crystal	space group	theory	ΔHf [eV/atom]
Ge3Sb4	I-43d	SevenNet-l3i5 (machine-learned potential)	0.21